Calculated properties

According to DFT (r2SCAN), Al3Nb2 (No. 43) has a density of states within about 0.2 eV of the Fermi level of 0.550 states/eV per atom.